DFT results

ZnAg$_3$ [Pm$\bar{3}$m] by hybrid DFT (HSE06) → calculated bandgap energy 0.00 eV
baddeleyite-type TiO$_2$ by mBEEF → calculated bandgap energy 2.78 eV [experimental value: TiO2 (anatase, I41/amd): band gap 3.2 eV (bulk)]
TaIrRhNi [Pmmm], constrained to the HfIrRhNi lattice by r²SCAN+rVV10 → calculated bandgap energy 0.00 eV
Mn$_5$Ga [Cmmm] by DFT (LDA) → calculated bandgap energy 0.00 eV
1T-TaSe$_2$, ε = +1.6% along [11$\bar{2}$0], all other strain components zero by rVV10 → calculated bandgap energy 0.00 eV [experimental value: unstrained TaSe2 (2H, P63/mmc): band gap 0 eV (a metal, no gap)]
CS2 [Cmce], at 1.5 GPa by HSE06+D3 → calculated bandgap energy 3.72 eV
Ni2Ge [P63/mmc] by DFT (PBEsol) → calculated bandgap energy 0.00 eV
RbTaF6 [Fm-3m] by hybrid DFT (HSE06) → calculated bandgap energy 8.71 eV
fluorite-type SrCl$_2$ [Fm$\bar{3}$m] by MS0 → calculated bandgap energy 6.23 eV [experimental value: band gap 7.5 eV]
3R-WS$_2$ [R3m], shear strain of +4.5% between the [1$\bar{1}$00] and [11$\bar{2}$0] directions by rev-vdW-DF2 → calculated bandgap energy 0.98 eV [experimental value: unstrained WS2 (3R, R3m): optical gap 2.07 eV]
TiSnTaSe6 [P3m1] by vdW-DF3-opt2 → calculated bandgap energy 0.00 eV
BaScGeF [P4/nmm], (110) in-plane biaxial strain of -1% by hybrid DFT (HSE06) → calculated bandgap energy 1.34 eV
Cu$_5$Ge [R32], +2.4% biaxial strain parallel to (0001), zero out-of-plane strain by DFT (LDA) → calculated bandgap energy 0.00 eV
Si$_2$CGe [P3m1], (0001) in-plane biaxial strain of +0.8% by DFT (PBEsol) → calculated bandgap energy 0.00 eV
AgAuAl$_2$O$_4$ [P$\bar{6}$m2], ε = +3% along [0001], all other strain components zero by hybrid DFT (HSE06) → calculated bandgap energy 1.30 eV
PdNiB2 [Pmn21] by hybrid DFT (HSE06) → calculated bandgap energy 0.00 eV
Ti$_2$ZnN [P6$_3$/mmc], uniaxial [1$\bar{1}$00] strain of +2.4% by r²SCAN+rVV10 → calculated bandgap energy 0.00 eV
Y2AlInI8 [P-1] by hybrid DFT (HSE06) → calculated bandgap energy 1.44 eV
HgPbCl$_6$ [R$\bar{3}$] by RS-DDH → calculated bandgap energy 1.91 eV
ordered Sc$_{0.5}$Al$_{0.5}$N [Pmmn], uniaxial [100] strain of +1.5% by hybrid DFT (HSE06) → calculated bandgap energy 2.00 eV
Rb$_4$HIBr$_2$ [P2/m] by DFT (r2SCAN) → calculated bandgap energy 3.67 eV
Sc2CoAg [P4/mmm], at 3 GPa by hybrid DFT (HSE06) → calculated bandgap energy 0.00 eV
tetragonal BaO$_2$ by AM05 → calculated bandgap energy 2.06 eV
WCu$_2$Ni [P4/mmm] by DFT (LDA) → calculated bandgap energy 0.00 eV